Computed values

compound & symmetry & method & formation energy per atom [eV/atom] & measured \\
\hline
tetragonal Sn₃Cu₂NiLi₅ & I-4m2 & DFT-r2SCAN & -0.29 & - \\
trigonal SrO & P-3m1 & revTPSS & -2.75 & SrO (Fm-3m): formation enthalpy -144.4 kcal/mol (298 K) \\